Simulation summary

- ZnTaNbN4 in Imma: mBEEF (remark: doubtful: the cell and its end members may not have kept one structure) alloy formation enthalpy from the Fd-3m parent compounds ZnTa2N4 and ZnNb2N4 0.315 meV/atom